cubic Ba2VSbO6 (Fm-3m) | r2SCAN-L | density of states within about 0.2 eV of the Fermi energy: 0.556 states/eV per atom | spin polarization around the Fermi energy: 100 % | largest on-site spin moment: 1.854 Bohr magnetons
trigonal MgLaNi2P2 (P-3m1) | vdW-DF-C09 | density of states within about 0.2 eV of the Fermi energy: 0.467 states/eV per atom
tetragonal LuMn2Si2 (I4/mmm) | TM | density of states within about 0.2 eV of the Fermi energy: 0.536 states/eV per atom | spin polarization around the Fermi energy: -12.12 % | largest on-site spin moment: 1.910 Bohr magnetons
trigonal ZrPtSe2Te2 (P3m1), +0.75% uniaxial strain along [11-20] | TASK | density of states within about 0.2 eV of the Fermi energy: 0.109 states/eV per atom